Within r2SCAN shifted to the HSE06 gap, MgBa$_2$B$_2$S$_6$ (space group R$\bar{3}$m, #166) is found to have a calculated absorption onset relative to the band gap of 1.76 eV, a direct absorption onset at α = 10 μm⁻¹ of 3.91 eV, an α$_{direct}$ at λ = 589 nm of 0.00 per μm and an ideal solar conversion efficiency of a 0.5 micron thick PV cell without phonon-assisted absorption of 2.8 %.